Calculated properties

Within DFT (PBEsol), monoclinic MgSnSi2O6 (space group C2/c, no. 15) is found to have an E_form of -2.56 eV atom⁻¹.

orthorhombic Fe2PdPt5 (space group Fmmm, no. 69) was studied in SevenNet-l3i5 (machine-learned potential), where its E_form equals -0.11 eV atom⁻¹.

Within rev-vdW-DF2, orthorhombic SnGeSSe (space group Pmn21, no. 31) is found to have an E_form of -0.42 eV atom⁻¹.

monoclinic Cd2Al3GaSe8 (space group C2, no. 5) was studied in DFT-LDA (remark: doubtful: it includes the strain energy of another functional's geometry), where its E_form equals -0.73 eV atom⁻¹.

Within PET-MAD-S 1.6 (machine-learned potential), orthorhombic Ta4C3N (space group Fmm2, no. 42) is found to have an E_form of -0.59 eV atom⁻¹.

Within DFT (PBEsol), tetragonal CdSnS2 (space group P4/mmm, no. 123) is found to have an E_form of -0.49 eV atom⁻¹.

Within SevenNet-l3i5 (machine-learned potential), monoclinic CoAuSe4 (space group P21/c, no. 14) is found to have an E_form of -0.11 eV atom⁻¹.

Within DFT-LDA, elpasolite Cs2KScCl6 (remark: doubtful: it includes the strain energy of another functional's geometry) is found to have an E_form of -2.33 eV atom⁻¹.

Within r2SCAN meta-GGA, BiSbTe3 (space group P2/m) (remark: doubtful: it includes the strain energy of another functional's geometry) is found to have an E_form of -0.18 eV atom⁻¹.

Within SevenNet-l3i5 (machine-learned potential), HfZrSiGeO8 (space group I-4m2) is found to have an E_form of -2.84 eV atom⁻¹.

Within DFT (PBE), orthorhombic Zr2TiGeO8 (space group Pmmm, no. 47) is found to have an E_form of -2.81 eV atom⁻¹.

In the lab, V2O5 (Pmmn) shows a formation enthalpy of -1551.3 kJ/mol, or -2.2969 eV/atom (298 K). alpha-V2O5 (space group Pmmn) was studied in DFT-LDA (remark: doubtful: it includes the strain energy of another functional's geometry), where its E_form equals -2.58 eV atom⁻¹.

tetragonal YSc2InN4 (space group I4/mmm, no. 139) was studied in PET-MAD-S 1.6 (machine-learned potential), where its E_form equals -1.54 eV atom⁻¹.

zircon-type ScAsO4 (space group I41/amd, no. 141) was studied in DFT (PBE), where its E_form equals -2.22 eV atom⁻¹.

hexagonal ThRhGa (space group P-62m, no. 189) was studied in DFT (PBEsol), where its E_form equals -0.90 eV atom⁻¹.

tetragonal CdInGaSe4 (space group I-4, no. 82) was studied in PBE+D3 (remark: doubtful: it includes the strain energy of another functional's geometry), where its E_form equals -0.63 eV atom⁻¹.

trigonal NbSn2S6 (space group P-3m1, no. 164) was studied in vdW-DF-cx, where its E_form equals -0.74 eV atom⁻¹.

rhombohedral In4SiGe3O14 (space group R-3m, no. 166) was studied in SevenNet-0+D3(BJ) (machine-learned potential), where its E_form equals -1.87 eV atom⁻¹.

Within DFT-LDA, monoclinic PtNiAg2Al6 (space group Cm, no. 8) is found to have an E_form of -0.46 eV atom⁻¹.

A two-dimensional crystal of monoclinic NbMoSe4 (space group Cm, no. 8) (1 ML) was studied in PBE+D3(BJ), where its E_form equals -0.64 eV atom⁻¹.

rhombohedral YBiI6 (space group R3, no. 146) was studied in PBE+D3(BJ), where its E_form equals -1.27 eV atom⁻¹.

trigonal MgGeN2 (space group P3m1, no. 156) was studied in PET-MAD-S 1.6 (machine-learned potential), where its E_form equals -0.55 eV atom⁻¹.

tetragonal K4Na2MnCl8 (space group I4/mmm, no. 139) was studied in DFT (PBEsol), where its E_form equals -1.75 eV atom⁻¹.

Within MACE-MPA-0 (machine-learned potential), monoclinic Sc5Ta5Ge6 (space group Pm, no. 6) is found to have an E_form of -0.53 eV atom⁻¹.

Within DFT (PBEsol), monoclinic Bi4Sb4Te3Se3 (space group Cm, no. 8) (remark: doubtful: it includes the strain energy of another functional's geometry) is found to have an E_form of -0.14 eV atom⁻¹.

Experimentally, SnSe2 (P-3m1) has a formation enthalpy of -124.7 kJ/mol (298 K). 1T-SnSe2 was studied in PBE+D3(BJ), where its E_form equals -0.37 eV atom⁻¹.

PbFCl-type BaFI was studied in SevenNet-0+D3(BJ) (machine-learned potential), where its E_form equals -3.12 eV atom⁻¹.

Within PET-OMat-S (machine-learned potential), orthorhombic K2AgBi (space group Cmcm, no. 63) is found to have an E_form of -0.33 eV atom⁻¹.

As measured, CdSiAs2 (I-42d) has a formation enthalpy of -74.5 kJ/mol. chalcopyrite CdSiAs2 was studied in r2SCAN meta-GGA, where its E_form equals -0.20 eV atom⁻¹.

Experimentally, BN (hexagonal, P63/mmc) has a formation enthalpy of -254.4 kJ/mol (298 K). hexagonal BN (space group P-6m2, no. 187) was studied in revTPSS (remark: doubtful: it includes the strain energy of another functional's geometry), where its E_form equals -1.20 eV atom⁻¹.

A two-dimensional crystal of brucite-type H2FeO2 (1 ML) was studied in rev-vdW-DF2, where its E_form equals -0.91 eV atom⁻¹.

Within MACE-MPA-0+D3(BJ) (machine-learned potential), trigonal W4Se5Te3 (space group P3m1, no. 156) is found to have an E_form of -0.38 eV atom⁻¹.